| Crystal | Case | Theory | Remark | Gibbs free energy increase at 25 °C between the two points that define the ωB97M-V barrier [kJ/mol] |
|---|---|---|---|---|
| reaction of H₃PO₄ with Ge(SiH₃)₃–OH (model compound for SiGe) that cleaves the Ge–O linkage in aqueous solution | 3 additional explicit water molecules, 1 M etchant, direct pathway without adduct formation | B3LYP-D4/C-PCM | this method missed its lab check | 52.2 |